First-principles data

According to HSE06 hybrid DFT, F on O's site next to a vacancy of Al in α-Al2O3 (R-3c) (charge 0, spin 1, about C1 symmetry, nucleus: Al with 6 O at 1.82 to 1.99 Å, 1.93 Å from the atom with the most spin) (remark: the isotropic part lacks core polarization) has an isotropic ²⁷Al HFCC of -12.1 MHz and an axial part b of the aluminum-27 hyperfine interaction (A∥ = A_iso + 2b) of 0.68 MHz.
According to HSE06 hybrid DFT, an Al vacancy neighboring an interstitial H atom in AlN (aluminum nitride) (charge 0, spin 1, about Cs symmetry, nucleus: Al with 4 N at 1.87 to 1.89 Å, 1.87 Å from the atom with the most spin, mean of 2 alike, the lower in isotropic coupling's size of 2 such) (remark: the isotropic part lacks core polarization) has an isotropic ²⁷Al HFCC of -13.4 MHz and an axial part b of the aluminum-27 hyperfine interaction (A∥ = A_iso + 2b) of 0.44 MHz.